According to TPSS, neutral Va_N in cubic scandium nitride (32-atom host supercell) has a N(E) within ~0.4 eV of E_F of 0.132 states/eV per atom.
At the PBEsol level, La_Sc (9-fold site) in Sc₆Ru₅Sn (C2/m) (substitution level 1/12) shows a N(E) within ~0.4 eV of E_F of 0.456 states/eV per atom.
According to AM05, Cd substituting for Au (14-fold site) in Mg4Au3As (R-3m) (1 in 12) has a N(E) within ~0.4 eV of E_F of 0.283 states/eV per atom.
According to PBEsol, a neutral Lu vacancy in LuB2C (Pbam) (32-atom cell) has a N(E) within ~0.4 eV of E_F of 0.182 states/eV per atom.
According to r2SCAN, Hf₃Pd₃Zn₂ (P6₃/mcm) (remark: doubtful: the average over energy may be far from the value at the Fermi level itself, and can even change the other way) has a N(E) within ~0.4 eV of E_F of 0.595 states/eV per atom.
According to r2SCAN, Au_Ni in MnNi₂Zn (Fm3̄m) (substitution level 1/16) has a N(E) within ~0.4 eV of E_F of 0.399 states/eV per atom, a spin polarisation of the electronic states near the Fermi level of -23.03 %, a total spin magnetic moment of the cell of 40.23 Bohr magnetons and a largest on-site spin moment of 3.775 Bohr magnetons.
At the r2SCAN level, Hf_Nb in TiTaNbMo₆ (Fmm2) (substitution level 1/4) shows a N(E) within ~0.4 eV of E_F of 0.709 states/eV per atom.
At the N12 level, Hf6Ta4Ga5Ge (C2/m) (close pair) shows a N(E) within ~0.4 eV of E_F of 0.479 states/eV per atom.
At the LDA level, neutral Va_Rh in NbRuRhPt (Pmmm) (32-atom host supercell) shows a N(E) within ~0.4 eV of E_F of 0.693 states/eV per atom.
According to r2SCAN, Li substituting for Zr in rock-salt ZrN (Fm-3m) (3.7% Li) has a N(E) within ~0.4 eV of E_F of 0.279 states/eV per atom.
At the HSE06 level, neutral Va_C (site 1 of 3) in NbTi₅C₆ (P3̄m1) (48-atom host supercell) shows a N(E) within ~0.4 eV of E_F of 0.198 states/eV per atom.
According to vdW-DF-cx, V₃Mo₄ (R3̄) has a N(E) within ~0.4 eV of E_F of 0.749 states/eV per atom.
At the PBEsol level, vanadium incorporated on the Ge sublattice in A15 niobium-germanium (Pm3̄n) (substitution level 1/8) shows a N(E) within ~0.4 eV of E_F of 0.996 states/eV per atom.
According to r2SCAN, Sn_Sb (4-fold site) in Y₂Ni₄GeSb₃ (P4̄m2) (substitution level 1/12) has a N(E) within ~0.4 eV of E_F of 0.460 states/eV per atom.
According to r2SCAN, Cr3Si-type Nb₃Pt (remark: doubtful) has a N(E) within ~0.4 eV of E_F of 1.068 states/eV per atom.
According to r2SCAN, NbSn2Te2S2Se2 (Cm) has a N(E) within ~0.4 eV of E_F of 0.294 states/eV per atom.